Calculated properties

the gas-phase dissociative ionization e⁻ + TaO(NH2)3 → Ta(NH2)3⁺ + O + 2 e⁻; ωB97M-V//ωB97X-D3(BJ) (remark: not checked against measurements); thermochemical threshold energy at 0 K: 13.93 eV
gas-phase dissociative ionization e⁻ + GeCl(OMe) → GeCl + OCH3⁺ (rearranged) + 2 e⁻; CCSD(T)//ωB97X-D3(BJ) (remark: not checked against measurements); thermochemical threshold energy at 0 K: 11.14 eV